With HSE06+D3(BJ), we obtain for Au4S4IBr3 (P1, #1) a volume of 24.8 Å³ per atom.

Calculations on B3PAsSb (Imm2, #44) with PET-OMat-S (machine-learned potential) yield a bulk modulus of 122 GPa.

Calculations on Sc3S2 (R-3m) with r2SCAN yield an energy of formation of -1.72 eV per atom.

Calculations on BaSr3Mg2P4 (Cm, #8) with evGW@r²SCAN yield a calculated smallest direct gap of 2.238 eV.

Calculations on BaSrCu2Ga2 (P-3m1, #164) (in the BaSrPd2Ga2 lattice) with HSE06 yield a density of states within about 0.2 eV of the Fermi level of 0.770 states/eV per atom.

With HSE06, we obtain for LaAuZn2In (F222, #22) a volume of 21.8 Å³ per atom.

Calculations on Rb4H4TeSSe2 (Cm) with r²SCAN+D3(BJ)-ATM+SOC yield a mean electron mass of 0.40 electron masses.

With r2SCAN, we obtain for RhZn2Al6 (P-62m, #189) (remark: doubtful) a density of states within about 0.2 eV of the Fermi level of 0.326 states/eV per atom.